Simulation summary

Within r2SCAN meta-GGA, tellurium incorporated on the oxygen sublattice in alpha-alumina (space group No. 167) (M_tot = 0 μ_B at q = 0, M_tot = 1 μ_B at q = -1) (remark: one charge is never the lowest (negative U); one charge would lose its carrier to a band; this method missed its lab check) is found to have a (0/-) acceptor level above the valence band of 7.15 eV and a (0/-) acceptor level below the conduction band of 0.00 eV. Within r2SCAN meta-GGA, R3m InGaZnO4 with 11.1% of the Zn atoms replaced by Sr (1.4×10²¹ cm⁻³) (crystal with layered Ga/Zn ordering, ordered array of neutral dopants, undoped r2SCAN cell) (remark: not checked against measurements) is found to have a direction-averaged linear strain of the lattice at zero stress of 0.634 %, a strain along the c axis if the cell were allowed to relax of 1.154 %, an eigenstrain perpendicular to the c axis of 0.374 %, a linear lattice strain per unit dopant concentration of 4.65 Å³ and a theoretical bandgap shift caused solely by the dopants' lattice strain of -0.086 eV. Within PBE0-D3(BJ)//ωB97X-D3(BJ), gaseous Mo(CH3N(CH3)NH)I3 (remark: the singlet is spin-contaminated, so the true gap may be twice this) is found to have a S–T gap (E_singlet − E_triplet) of 31.6 kJ mol⁻¹. Diffusion of interstitial argon in OsAl (space group No. 221) was studied in PBEsol + harmonic transition-state theory on rescaled r²SCAN geometries and vibrations (remark: not checked against measurements; the small cell strains the interstitial, raising its energy; the small cell strains the saddle, raising its energy; most of the impurity would be trapped at vacancies, so a measured diffusivity would be lower), where its log₁₀ D (D in m²/s) at 100 °C equals -11.9, its log₁₀ D (D in m²/s) at 400 °C equals -9.8, its log₁₀ D (D in m²/s) at 800 °C equals -8.8, its diffusion activation energy Q (from the slope of the Arrhenius plot at 400 °C) equals 0.35 eV and its log10 of the diffusion pre-exponential factor D0 (m²/s) at 400 °C equals -7.1. An H atom (neighbours Zn at 1.68 Å (which has 3 O), Zn at 1.70 Å (3 O); nearest O at 2.45 and 2.54 Å) at interstitial H (charge -1; as H on metal; nearest metals Zn at 1.7 Å, Zn at 1.7 Å, Zn at 2.6 Å, Ga at 2.7 Å and Zn at 2.7 Å) in amorphous gallium zinc oxide with an atomic Ga:Zn ratio of 1:2 was studied in r2SCAN meta-GGA (remark: such values missed their lab check, which had only other elements; a learned potential made the glass; usually not the lowest form at this charge), where its nuclear quadrupole coupling constant C_Q of ²H equals -0.039 MHz and its EFG asymmetry parameter η equals 0.73. Diffusion of interstitial sulfur in Ru2Al3 (space group No. 139) (along [001], the slowest diffusion direction) was studied in RPBE + harmonic transition-state theory on rescaled r²SCAN geometries and vibrations (remark: not checked against measurements; most of the impurity would be trapped at vacancies, so a measured diffusivity would be lower), where its log₁₀ D (D in m²/s) at 100 °C equals -42.8, its log₁₀ D (D in m²/s) at 400 °C equals -26.1, its log₁₀ D (D in m²/s) at 800 °C equals -18.4, its diffusion activation energy Q (from the slope of the Arrhenius plot at 400 °C) equals 2.76 eV and its log10 of the diffusion pre-exponential factor D0 (m²/s) at 400 °C equals -5.5. Within r2SCAN meta-GGA, orthorhombic antipolar ZrO2 (space group No. 61, Pbca) containing gallium on 6.25% of its cation sites and charge-balancing oxygen vacancies on 1.56% of its O sites (coherent with the (111) plane of the polar phase at +1% biaxial strain, in its own most stable orientation, one SQS supercell (Zr30Ga2O63)) (remark: not checked against measurements) is found to have a smallest pseudocubic lattice constant of 5.059 Å, an intermediate pseudocubic lattice parameter of 5.116 Å and a length of the longest pseudocubic cell edge of 5.273 Å. A C atom (in a molecule with no bond to the surface; bonded to 3 H and C; one of 3 alike) of intact adsorbed Sb(OEt)3 on α-cristobalite SiO2(101) slab with single (Q3) silanols at a coverage of 4.9 nm⁻² (adsorbed at an areal density of 0.61/nm²) was studied in HSE06 ΔSCF on r²SCAN+rVV10 geometries (remark: not checked against measurements; less sure, as electrons probably drifted into a level that the hole pulls down), where its core-level C 1s binding-energy shift (relative to C bonded to 3 H and C in gaseous Sb(OEt)3) equals 0.00 eV.